formula  space group  system  functional  remark  result
Pd2PtSn  P4/mmm, tetragonal  -  DFT-r2SCAN  -  mean atomic volume 16.1 Å³ per atom
LaGaZn  C2/m  on the lattice of LaGaAl  DFT-r2SCAN  -  density of states within about 0.2 eV of the Fermi energy 0.604 states/eV per atom; orientationally averaged unscreened plasma frequency 3.566 eV; orientation-averaged ρλ product 18.15 10⁻¹⁶ Ω m²
Ca3Se2Te  P-3m1, trigonal  at 1 GPa  DFT-HSE06  -  mean atomic volume 27.7 Å³ per atom
Al2Tl2TeSe3  P3m1, trigonal  -  DFT-PBEsol  -  ΔEf -0.57 eV atom⁻¹
YZn3  Pm-3m, cubic  -  DFT-PBEsol  -  density of states within about 0.2 eV of the Fermi energy 0.794 states/eV per atom; ⟨vF⟩ 4.915 10⁵ m/s; orientationally averaged unscreened plasma frequency 6.184 eV; orientation-averaged ρλ product 7.983 10⁻¹⁶ Ω m²
Ti6WO12  R-3, rhombohedral  -  DFT (LDA)  -  net spin moment 0.27 Bohr magnetons per atom
VIr2Zn  P4/mmm  -  DFT-HSE06  -  density of states within about 0.2 eV of the Fermi energy 0.477 states/eV per atom; ⟨vF⟩ 6.146 10⁵ m/s
Ta2IrAl3  P6_3/mmc, hexagonal  -  DFT-PBEsol  -  density of states within about 0.4 eV of the Fermi energy 0.512 states/eV per atom; shear modulus (VRH average) 113.8 GPa; Young's modulus E in the Hill approximation 286.7 GPa; elastic stiffness constant C11 335.5 GPa; elastic stiffness constant C12 112.7 GPa; elastic stiffness constant C13 134.0 GPa
Mg2Cd2Hg2TeS5  C2  -1.5% uniaxial strain along [010]  DFT-HSE06  -  lowest zone-center optical phonon frequency (negative if imaginary) 24.06 cm⁻¹
CaMg  Pm-3m, cubic  -  PET-OMat-S (machine-learned potential)  -  mean atomic volume 31.2 Å³ per atom
Ba2CoO3  Immm, orthorhombic  -  DFT-r2SCAN  doubtful: two programs disagree under PBEsol  lattice parameter c 12.98 angstrom
B2NP  Pmn2_1, orthorhombic  -  GFN1-xTB (tight binding)  -  calculated band gap Eg 1.96 eV
SiC3N4  Pm, monoclinic  -  DFT-r2SCAN  doubtful  electron effective mass 0.73 m_e
CrFeCoPb  F-43m  -  r2SCAN+rVV10  -  density of states within about 0.2 eV of the Fermi energy 1.263 states/eV per atom; ⟨vF⟩ 1.793 10⁵ m/s; spin polarisation of the electronic states near the Fermi level -34.57 %; maximum local spin moment 2.192 Bohr magnetons
ZrTaIr6  P4/mmm, tetragonal  -  PET-MAD-S 1.6 (machine-learned potential)  without LO-TO splitting  highest Γ-point phonon frequency 219 cm⁻¹
HfAuAl  F-43m, cubic  -  DFT (LDA)  -  shear modulus (VRH average) 65.94 GPa; Young's modulus E in the Hill approximation 171.7 GPa; elastic stiffness constant C11 213.2 GPa; elastic stiffness constant C12 109.8 GPa; elastic stiffness constant C44 77.58 GPa
V5Ru  Cmmm  +1.5% biaxial strain in the (100) plane  DFT-HSE06  -  density of states within about 0.2 eV of the Fermi energy 0.719 states/eV per atom; strain-induced change in total energy 3.751 meV/atom; direction-averaged in-plane stress σip (positive for tension) 2.467 GPa
Sr3Si5  P-62m, hexagonal  -  DFT-r2SCAN  -  density of states within about 0.2 eV of the Fermi energy 0.333 states/eV per atom
ZrIrCoAl  F-43m, cubic  +2.4% biaxial strain in the (001) plane, other dimensions held  DFT-r2SCAN  -  lowest zone-center optical phonon frequency (negative if imaginary) 147.2 cm⁻¹
CrB-type NbB  -  -  r2SCAN+SOC  -  density of states within about 0.2 eV of the Fermi energy 0.231 states/eV per atom; ⟨vF⟩ 6.038 10⁵ m/s
RbLi2As  R-3m, rhombohedral  -  MACE-MPA-0 (machine-learned potential)  -  shear modulus (VRH average) 14.17 GPa; Young's modulus E in the Hill approximation 34.66 GPa; elastic stiffness constant C11 71.59 GPa; elastic stiffness constant C12 13.65 GPa; elastic stiffness constant C13 3.19 GPa; elastic stiffness constant C33 27.76 GPa
Mg4SSe3  Pm-3m, cubic  +0.8% uniaxial strain along [110]  optPBE-vdW  -  calculated band gap Eg 1.90 eV
Sr2SnS3Se  Ama2, orthorhombic  -  N12  -  hole eff. mass (directional harmonic avg.) 1.751 m_e
ZrMoZn6  P4/mmm, tetragonal  -  r2SCAN+rVV10  -  mean atomic volume 15.2 Å³ per atom